According to r2SCAN, an O atom (neighbours Ga at 1.91 Å (which has 5 O), Ga at 1.91 Å (5 O), In at 2.20 Å (5 O); 3.59 Å from the defect) at an O vacancy holding one H (charge -1; as H on metal; the missing O was bonded to 2 In and 1 Ga; nearest metals Zn at 1.5 Å, In at 1.9 Å, Zn at 2.1 Å, Zn at 2.6 Å and Ga at 3.0 Å) in non-crystalline InGaZnO4 formed by cooling at 270 kelvin per picosecond (remark: not checked against measurements; a learned potential made the glass; metals trap two of the electrons, and in HSE06 such forms are almost never as stable as charge +1; includes a lasting rearrangement of the glass; without the cell's charged background, about 0.2 eV higher per unit of positive charge; with the core hole its sign may differ) has an O 1s binding energy shift without final-state effects, relative to the O average in the defect-free film of -0.28 eV and a change in the atom's initial-state O 1s binding energy on introducing the defect of -0.56 eV.